Calculated properties

BaNiZn2Ga [P4/mmm]
functional: DFT-r2SCAN
interband ε2 (0.5 eV): 9.1
interband ε2 (0.75 eV): 8.6
interband ε2 (1 eV): 15
interband ε2 (1.25 eV): 16
interband ε2 (1.5 eV): 16
interband ε2 (2 eV): 26

SrCaGa2Al2 [P-3m1]
functional: DFT-r2SCAN
permittivity at 633 nm (ε1): -1.9
permittivity at 633 nm (ε2): 18

La3AgZn3 [Imm2]
functional: DFT-r2SCAN
energy of formation: -0.31 eV/atom

TiPd3Pt4 [I4/mmm]
functional: DFT-r2SCAN
interband ε2 (0.5 eV): 87
interband ε2 (0.75 eV): 75
interband ε2 (1 eV): 68
interband ε2 (1.25 eV): 66
interband ε2 (1.5 eV): 55
interband ε2 (2 eV): 30

Sc2Hf2Zr [R-3m]
functional: DFT-r2SCAN
permittivity at 633 nm (ε1): -3.8
permittivity at 633 nm (ε2): 16

C8H10BaN4O8 [P-1]
functional: r2SCAN+rVV10
hole mass (at 7° from [1−11]): 9.3 m_e

ZrRuB4 [Pbam]
functional: DFT-r2SCAN
mean Bader charge (Zr): 1.90 e
mean Bader charge (Ru): -0.04 e
mean Bader charge (B): -0.47 e

VRhPdAu [P4mm]
functional: DFT-r2SCAN
elastic constant (C11): 305 GPa
elastic constant (C12): 110 GPa
elastic constant (C13): 146 GPa
elastic constant (C33): 245 GPa
elastic constant (C44): 67.8 GPa
elastic constant (C66): 32.4 GPa